Calculated properties

Crystal, System, Functional, Remark, Result
a single In adatom on Cu(111), -, GGA-PBEsol, the same calculation in r2SCAN+rVV10 missed its lab check on barriers, activation energy for adatom hopping along the easiest direction 0.031 eV
reduced-density amorphous InGaZnO4 (ρ = 5.24 g cm⁻³), "O atom (bonded to 2 Ga and 1 Zn; 2.71 Å from the defect) at an O vacancy holding one H (charge +1; as H on metal; the missing O was bonded to 2 In and 1 Zn; nearest metals In at 2.0 Å, In at 2.1 Å, Zn at 2.2 Å, Zn at 3.1 Å and Ga at 3.2 Å)", r²SCAN, such values missed their lab check; a learned potential made the glass, ¹⁷O quadrupole coupling constant (C_Q) 3.91 MHz; electric field gradient asymmetry parameter 0.47
SiH(NMe2)3 adsorbed on bare Pt(111), "molecular adsorbate, areal density 0.94 nm⁻²", r²SCAN+rVV10, "at best metastable, as a reacted form is lower in r2SCAN+rVV10", "surface distortion energy 0.05 eV; energy cost of distorting the adsorbate from its free geometry to its adsorbed geometry 0.50 eV; adsorbate-slab interaction energy, excluding deformation energies -2.60 eV; nonlocal correlation contribution to the adsorption energy (dispersion) -0.87 eV"
Mg-doped anatase TiO2 (1 Mg substituting for Ti and 1 interstitial Mg per 8 formula units), "lowest-energy config. found, stress = 0, SG P1, ideal anatase axes, a ≤ b, single domain, const. strain, T = 0 K", LDA, "the same calculation in r2SCAN+rVV10 missed its lab check; the cell is polar, so this may be a frozen ferroelectric's response", "secant permittivity along a between ±1 MV/cm 46.9; induced polarization along the a axis at 1 MV/cm for the stiffer field polarity 3.88 μC cm⁻²; Wst (1 MV/cm, E ∥ a, stiffer sense) 1.92 J/cm³; a-axis polarisation induced by a field of 1 MV/cm in the more polarisable sense 4.24 μC cm⁻²; energy storage density at 1 MV/cm along the a axis, in the softer sense 2.18 J/cm³"